With rev-vdW-DF2, we obtain for ordered Ba$_2$Sb$_{0.5}$P$_{0.5}$ (Cmcm) (remark: doubtful) a density of states within about 0.4 eV of the Fermi level of 0.524 states/eV per atom. With v2-sregTM, we obtain for L12-ordered CrPt$_3$ a magnetic moment of 0.69 μB/atom. In the lab, CrPt3 (Pm-3m) shows a saturation moment per atom of 0.545 μB (Cu3Au type, 0 K, ordered state).